First-principles data

* bare (100) face of TiN, reaction Ru(dmbd)(CO)3 → Ru(dmbd)(CO)2* + CO* (Ru(dmbd)(CO)3 = tricarbonyl(2,3-dimethylbutadiene)ruthenium) at a full inhibitor layer of butanethiol (bound by BuSH → C4H9S* + ½ H2; 5.6 per nm²), cell footprint 1.78 nm²: optB88-vdW//r2SCAN+rVV10 (remark: not checked against measurements; from a constrained structure, not a true saddle; its electronic state is in doubt; the inhibitors move aside, over an unknown barrier; the reference layer relaxed to a lower form) barrier height measured from the adsorbed state 6.25 eV
* amorphous SiO2 surface with an OH density of 4.1 nm⁻², reaction O-SiHCl2* + H2O → O-SiHCl(OH)* + HCl (co-reactant's ligand exchange; following O-H* + SiHCl3 → O-SiHCl2* + HCl; the grafted Si is bonded to one O of the surface), cell cross-section 1.45 nm² parallel to the surface: rev-vdW-DF2//r2SCAN+rVV10 (remark: r2SCAN+rVV10 missed its lab check on barriers; one patch of a glass that a learned potential made) ΔE‡ (from the adsorbed state) 0.59 eV, ΔE_TS with reactants at infinite separation as reference 0.07 eV, reverse activation barrier measured from the adsorbed final state 0.67 eV, effective energy barrier including the desorption step (largest climb from any state to any later state) 0.59 eV
* otherwise bare GaN (10-10) face strained −3.0% parallel to the surface, reaction H* + H* → H2(g) (recombinative desorption) at two bonded surface atoms (Ga-H and N-H), cell cross-section 1.24 nm² parallel to the surface: HSE06-D3(BJ)//r2SCAN+rVV10 (remark: r2SCAN+rVV10 missed its lab check on barriers) activation energy barrier (E_a) 2.63 eV, reverse activation barrier measured from the adsorbed final state 0.74 eV
* H-terminated Si(111) with one H per top-layer Si atom, etch step (*Si)SiHF2 → *SiH + SiF2(g) (SiF2 leaving), simulation cell with a 1.15 nm² cross-section parallel to the surface: RPBE//r2SCAN+rVV10 (remark: r2SCAN+rVV10 missed its lab check on barriers) forward activation energy 2.17 eV, reverse reaction barrier with the products still adsorbed 0.90 eV
* bare iridium(111), reaction aniline → C6H6N* + H* (by C-H scission), cell footprint 1.02 nm²: optB88-vdW//r2SCAN+rVV10 (remark: r2SCAN+rVV10 missed its lab check on barriers) barrier height measured from the adsorbed state 1.33 eV, ΔE‡ relative to the separated reactants -0.80 eV
* Si0.5Ge0.5(100)-(2×1), with one F on each dimer atom, etch step F2(g) → F (on a further Si) + F (on its neighbour Ge and a further Si), with the surface's Ge-Si parted (the first reaction of F2 near the Ge-Ge back bond of (*Ge)2GeF2; once the site has reacted with 1 F2), 1.22 nm² cell: rev-vdW-DF2//r2SCAN+rVV10 (remark: r2SCAN+rVV10 missed its lab check on barriers; another bond may react more easily; one random arrangement of the alloy; the saddle may be that of another motion) barrier height measured from the adsorbed state 0.02 eV, saddle-point energy relative to the separated reactants -0.09 eV, reverse activation barrier, E_a,rev 5.56 eV, effective activation energy E_a,eff (largest uphill climb from any state to a later one) 0.02 eV
* bare ruthenium(0001), reaction SiMe3Cl → SiC2H6* + CH3* + Cl* (SiMe3Cl = chlorotrimethylsilane), cell footprint 1.01 nm²: rev-vdW-DF2//r2SCAN+rVV10 (remark: r2SCAN+rVV10 missed its lab check on barriers) barrier height measured from the adsorbed state 0.61 eV, ΔE‡ relative to the separated reactants -0.07 eV
* hydroxylated monoclinic HfO2(-111) surface with 2.3 terminal and 2.3 bridging OH groups per nm², reaction O-H* + Hf(NMe2)4 → O-Hf(NMe2)3* + HNMe2 (Hf(NMe2)4 = tetrakis(dimethylamido)hafnium), cell footprint 1.31 nm²: rev-vdW-DF2//r2SCAN+rVV10 (remark: r2SCAN+rVV10 missed its lab check on barriers) barrier height measured from the adsorbed state 0.30 eV, ΔE‡ relative to the separated reactants -2.11 eV
* LaF3(0001), ligand transfer F* + SiCl4 → Cl* + SiFCl3, which hands Cl to a top La atom (originally bonded to 9 F; already with 2 Cl in place of as many F), 1.33 nm² cell: ωB97M-V//r2SCAN+rVV10 (remark: r2SCAN+rVV10 missed its lab check on barriers; a higher saddle may lie on the way; other bonds change too) barrier height measured from the adsorbed state 0.61 eV, saddle-point energy relative to the separated reactants -0.07 eV, reverse reaction barrier with the products still adsorbed 1.26 eV, overall activation barrier including product desorption (maximum energy increase from any state to a subsequent one) 0.70 eV
* amorphous TiO2 surface with an OH density of 4.1 nm⁻², reaction C5H13O3Si* + H2 → C5H14O3Si + H* at a full inhibitor layer of trimethoxy(propyl)silane (bound by Si(nPr)(OMe)3 + H* → SiC5H13O2* + CH4O; 2.0 per nm²), cell footprint 1.46 nm²: optB88-vdW//r2SCAN+rVV10 (remark: r2SCAN+rVV10 missed its lab check on layers' densities and losses; one patch of a glass that a learned potential made) barrier height measured from the adsorbed state 1.92 eV, ΔE‡ relative to the separated reactants 1.81 eV, reaction energy before product desorption, relative to the separated reactants 1.63 eV, energy of the separated products relative to the separated reactants 2.90 eV, reaction energy for desorption of the gaseous product 1.27 eV
* amorphous MoO3 with 4.1 OH per nm² (a model of molybdenum's native oxide), reaction Hacac → acac* + H* (by O-H scission; Hacac = acetylacetone (enol)), 1.46 nm² cell: rev-vdW-DF2//r2SCAN+rVV10 (remark: r2SCAN+rVV10 missed its lab check on barriers; a structure isn't fully relaxed; one patch of a glass that a learned potential made) barrier height measured from the adsorbed state 0.44 eV
* otherwise clean Ge(001)-2×1 with one P atom as the first atom's dimer partner, reaction H* + H* → H2(g) (recombinative desorption) at neighbouring atoms of two dimers in one row (Ge-H and Ge-H), cell cross-section 2.56 nm² parallel to the surface: RPBE//r2SCAN+rVV10 (remark: r2SCAN+rVV10 missed its lab check on barriers) activation energy barrier (E_a) 1.39 eV, reverse activation barrier measured from the adsorbed final state 0.49 eV
* bare tetragonal SrTiO3(001), SrO-ended, etch step *Sr + *OH + HCl(g) → *Sr-Cl + H2O(g) (HCl turning OH into H2O, with its Cl going to Sr; once the site has reacted with 1 HCl), 1.21 nm² cell: HSE06-D3(BJ)//r2SCAN+rVV10 (remark: not checked against measurements; a barrierless path may exist; a higher saddle may lie on the way; the saddle covers only a later part of the step) barrier height measured from the adsorbed state 0.25 eV, saddle-point energy relative to the separated reactants -0.47 eV, overall activation barrier including product desorption (maximum energy increase from any state to a subsequent one) 1.04 eV
* amorphous Al3O3N, reaction Al-N + H2O → Al-OH + H-N of one molecule with one Al-N bond, at one 1.82 Å bond picked as typical, with the attacked Al bonded to 2 O and 2 N, and the leaving N to 4 Al at angles of 106°, 115° and 127° to the bond: PBE0-D3(BJ) on r2SCAN+rVV10 geometries (remark: barely checked against measurements; a learned potential made the glass; other bonds change too; probably about 0.2 eV too low, to judge by coupled cluster on molecules; the search is unsure in glasses with a metal; includes the molecule's move from another atom, where it may react more easily; the attacked bond doesn't fully break) barrier to reaction from the molecule's energetically most favourable state beside the bond 1.51 eV
* β-Si3N4 (0001) surface with NH2 and NH densities of 6.0 and 6.0 nm⁻², respectively, reaction N-SiCl3* + N2H4 → N-SiCl2(NHNH2)* + HCl (co-reactant's ligand exchange; following N-H* + SiCl4 → N-SiCl3* + HCl; the grafted Si is bonded to one NH of the surface), cell cross-section 1.50 nm² parallel to the surface: ωB97M-V//r2SCAN+rVV10 with a CCSD(T) cluster correction (remark: r2SCAN+rVV10 missed its lab check on barriers) ΔE‡ (from the adsorbed state) 0.77 eV, ΔE_TS with reactants at infinite separation as reference 0.17 eV
* O-precovered Mo(110) (0.5 ML, 3-fold hollows, 2×1 overlayer), reaction H2O → OH* + H* (dissociative adsorption), cell cross-section 1.12 nm² parallel to the surface: r2SCAN+rVV10 (remark: this method missed its lab check on barriers) ΔE‡ (from the adsorbed state) 0.32 eV, ΔE_TS with reactants at infinite separation as reference -0.46 eV, barrier for the reverse reaction 0.56 eV
* bare tungsten(110), reaction OctSH → C8H17S* + H* (OctSH = 1-octanethiol), cell footprint 1.48 nm²: optB88-vdW//r2SCAN+rVV10 (remark: r2SCAN+rVV10 missed its lab check on barriers; crowded by its periodic images) barrier height measured from the adsorbed state 0.34 eV, ΔE‡ relative to the separated reactants -1.95 eV
* clean AlN(0001)-(2×2) with Al adatoms, reaction N2H4(g) → N2H3* + H* (dissociative adsorption; N2H3 goes to the Al rest atom and H to the Al adatom) at an adatom and the nearest rest atom (bare Al and bare Al), cell cross-section 1.00 nm² parallel to the surface: rev-vdW-DF2//r2SCAN+rVV10 (remark: r2SCAN+rVV10 missed its lab check on barriers) ΔE‡ (from the adsorbed state) 0.63 eV, ΔE_TS with reactants at infinite separation as reference -1.27 eV, barrier for the reverse reaction 1.14 eV
* bare amorphous InGaZnO4, etch step (*Cl)(*O)2ZnCl → the surface without it + ZnCl2(g) (ZnCl2 leaving; once the site has reacted with 2 HCl), 1.16 nm² cell: r2SCAN+rVV10 (remark: not checked against measurements; one patch of a glass that a learned potential made; the products lie above the transition state; the saddle covers only part of the step) forward activation energy 0.02 eV
* amorphous Ta2O5 surface with an OH density of 4.7 nm⁻², reaction MoCl5 → MoCl4* + Cl* at a full inhibitor layer of aniline (bound by aniline + OH* → C6H6N* + H2O; 3.9 per nm²), less one molecule per cell,, cell footprint 1.27 nm²: r2SCAN+rVV10 (remark: not checked against measurements; an unconfirmed saddle; one patch of a glass that a learned potential made; the adsorbed precursor is ionized, so this holds only at about one per cell; the slab has a lower form) barrier height measured from the adsorbed state 0.67 eV
* hydroxylated monoclinic ZrO2(-111), with 4.5 bridging OH per nm², reaction O-H* + RuCpEt(CO)2 → O-Ru(C5H5)(CO)2* + C2H6 (RuCpEt(CO)2 = dicarbonyl(cyclopentadienyl)(ethyl)ruthenium), 1.33 nm² cell: ωB97M-V//r2SCAN+rVV10 (remark: r2SCAN+rVV10 missed its lab check on barriers; the saddle may be that of another motion) barrier height measured from the adsorbed state 1.76 eV, ΔE‡ relative to the separated reactants 0.80 eV
* P2O5-SiO2 glass with an atomic ratio Si:P of 8:1 (model composition Si32P4O74), reaction Si-O + H2 → Si-H + H-O of one molecule with one Si-O bond, bond with the minimum transition-state energy among those sampled: r2SCAN+rVV10 (remark: barely checked against measurements; the glass is a bond-switching model; probably about 0.2 eV too low, to judge by coupled cluster on molecules) barrier to reaction from the molecule's energetically most favourable state beside the bond 2.12 eV
* 4H-SiC(0001), with one H on each top Si atom, reaction Si-H* + Si2Cl6 → Si-Si(SiCl3)Cl2* + HCl (ligand exchange on a hydrogen-ended surface; SiCl3 = trichlorosilyl), calculated in a cell of 0.98 square nanometers: RPBE//r2SCAN+rVV10 (remark: not checked against measurements; on the hexagonally stacked one of this polytype's two terraces) intrinsic activation energy (adsorbed state to transition state) 4.10 eV, saddle-point energy relative to the reactant asymptote 4.34 eV, E(TS) − E(adsorbed products) 2.26 eV, overall E_a (max. rise from any state to a later state, incl. desorption) 4.34 eV
* Ge(110), with one H on each top Ge atom, etch step (*Ge)(*GeH)2GeH + H2O(g) → (*GeH)2GeH(OH) + *GeH (H2O breaking the Ge-Ge back bond), 1.36 nm² cell: r2SCAN+rVV10 (remark: this method missed its lab check on barriers; a higher saddle may lie on the way; the saddle covers only a later part of the step) barrier height ΔE‡ above the adsorbed pre-reaction complex 1.40 eV, saddle-point energy relative to the separated-reactant asymptote 1.25 eV, largest energy rise from any state to a later one on the reaction profile (overall barrier) 1.40 eV